| Formula | Space group | Case | Theory | Remark | Total spin magnetic moment of the cell [μB] | Maximum spin magnetic moment on a single atom [μB] |
|---|---|---|---|---|---|---|
| monoclinic ZnN$_6$ | C2, monoclinic | substitutional Bi on the Zn site, 1 in 6 | AM05 | - | 0.999 | 0.511 |
| orthorhombic SeO$_2$ | P2$_1$2$_1$2$_1$, orthorhombic | substitutional P on the O site (1-fold site), 1 in 16 | PBEsol+D3(BJ) | - | 1 | 0.684 |
| NaCl-type SnSe | - | neutral Sn on the Se site, 32-atom cell | r2SCAN | - | 0.086 | 0.010 |
| monoclinic In$_4$Al$_3$P$_3$As$_4$ | Cm, monoclinic | substitutional Ge on the Al site (site 2 of 3), 1 in 9 | GAM | doubtful | 0.333 | 0.049 |
| orthorhombic Al$_2$O$_3$ | Pbcn, orthorhombic | substitutional Br on the O site (site 1 of 2), 1 in 24 | r2SCAN | - | 1 | 0.068 |
| orthorhombic Al$_7$P$_6$As | Imm2, orthorhombic | substitutional Mg on the Al site (site 1 of 4), 1 in 14 | MS-B86bl | doubtful: the moment doesn't fit the electron count, so bands are partly filled on this k-mesh | 0.633 | 0.073 |
| Mn2Ga2Se5 | - | Si substituting for Ga in a sheet, 12.5% Si | HSEsol | not the ground state | 39.35 | 4.602 |
| tetragonal Rb$_3$IrO$_4$ | I4/mmm, tetragonal | substitutional Cl on the O site, 6.25% Cl | r2SCAN+D3(BJ)-ATM | - | 7.01 | 0.788 |
| triclinic Sc$_2$Te$_3$ | P$\bar{1}$, triclinic | neutral vacant Te site (5-fold site), 30-atom cell | PBEsol | doubtful: the moment doesn't fit the electron count, so bands are partly filled on this k-mesh | 1.147 | 0.116 |
| orthorhombic In$_4$P$_3$As | Pmm2, orthorhombic | neutral vacant In site (next to 4 P), 32-atom cell | BEEF-vdW | doubtful: the moment doesn't fit the electron count, so bands are partly filled on this k-mesh | 1.889 | 0.256 |
| monoclinic MgAg$_2$MnO$_4$ | P2/m, monoclinic | neutral vacant Mn site, 32-atom cell | PBEsol | - | 4.999 | 2.571 |
| cubic NaPbIrH$_6$ | F$\bar{4}$3m, cubic | substitutional Ni on the Ir site, 1 in 4 | r2SCAN+rVV10 | doubtful: the moment doesn't fit the electron count, so bands are partly filled on this k-mesh | 0.852 | 0.363 |